First-principles data

a-Ga-Zn-O (cation ratio Ga:Zn = 2:1), Ga atom (bonded to 5 O; to 4 O without the defect; 3.70 Å from the defect) at interstitial H (charge -1; as a hydroxyl; nearest metals Ga at 2.4 Å, Zn at 2.5 Å, Zn at 2.7 Å, Ga at 3.2 Å and Ga at 3.2 Å); DFT (r2SCAN) (remark: not checked against measurements; a learned potential made the glass; metals trap two of the electrons; without the cell's charged background, about 0.2 eV higher per unit of positive charge; with the core hole its sign may differ); initial-state Ga 1s binding-energy shift (relative to its element's mean in the defect-free film): 0.43 eV; initial-state Ga 1s binding-energy shift (relative to the same atom without the defect): -0.32 eV
hydrolysis of the Si–Cl bond in Si(SiH3)3–Cl (a cluster model of halogen-etched silicon) in aqueous solution, pure water, 6 explicit water molecules added, direct reaction, no adduct formed; PBE0-D3(BJ)/SMD//B3LYP-D4 (remark: this method missed its lab check); Gibbs energy of the reactant complex relative to the separated reactants (25 °C): 26.0 kJ/mol; Gibbs energy of the transition state relative to the separated reactants (Si-O forms, Si-Cl breaks and H transfer, 25 °C): 34.5 kJ/mol; Gibbs energy of the product complex relative to the separated reactants (25 °C): -7.0 kJ/mol
T-phase (P42/nmc) Hf0.5Zr0.5O2 (101) film with 6 layers of metal ions and vacuum on both sides, indexed on a 3.6 × 3.6 × 5.2 Å cell, Hf and Zr in alternate planes, with 2 H2O taken up on each face, doped with 1 Si for Hf per 45 Å² cell, dopants in the outermost cation layer at the face with the higher vacuum level before doping; LDA on r2SCAN+rVV10 geometries (remark: not checked against measurements; sensitive to the arrangement of H); change on doping in the vacuum-level step (face with the higher vacuum level before doping minus face with the lower vacuum level before doping): -0.21 eV
reaction Al(CH3)2Cl* → Al(CH3)2* + Cl* on Al-terminated RuAl(100) precovered with 1.9 chd per nm², 1.61 nm² cell, chd: 1,3-cyclohexadiene; harmonic transition-state theory on r2SCAN+rVV10//rev-vdW-DF2 (remark: the same calculation in rev-vdW-DF2 missed its lab check on clean surfaces' barriers; may be too fast, as any rise to the separated fragments isn't counted); log10 of the forward rate constant in s⁻¹ (200 °C): 5.6; log10 of the forward rate constant in s⁻¹ (300 °C): 6.9; log10 of the forward rate constant in s⁻¹ (400 °C): 7.8; log10 of the reaction probability per collision from the gas (300 °C, if the layer doesn't block it): 0.0